Calculated properties

Al<sub>2</sub>InP<sub>2</sub>As [#186], S<sub>As</sub>, 1 out of 8 by GGA-PBEsol (remark: doubtful) => substitutional energy -0.4 eV
InGaZnO4 [R3m], B substituting for Ga, 1 in 4 by HSE (remark: doubtful: it includes the strain energy of another functional's geometry) => substitutional energy 1.3 eV
Zr<sub>3</sub>SiO [#63], (100) slab, 5.2 Å thin film by CHGNet 0.3.0 (machine-learned potential) => specific surface energy 1.1 J m⁻²
CoNi2InSb [P-6m2], (11-20) surface, 6.2 Å film by GGA-PBEsol => specific surface energy 1.4 J m⁻²